Simulation summary

r2SCAN molecular dynamics predicts that the recoil ejection of HfS from the surface of m-HfO2(-111), bare before treatment, with S on O sites at 3.1 nm⁻² (outward-normal kick to the whole HfS group incl. shared ligands, 4 Hf-O, 1 Hf-S and 1 S-Hf bonds to the surface, Hf 1.48 Å below the highest atom, 1.31 nm² cell, 0 K, one trajectory, 17.27 eV recoil, departing fragment = kicked atoms plus ligands that stayed on them, minus any that broke away) (remark: may be off, as the trajectory didn't conserve energy well) has a maximum backward pull on the departing fragment of 5.64 eV/Å and a height of the departing fragment above its starting position at the greatest restoring force of 0.65 Å.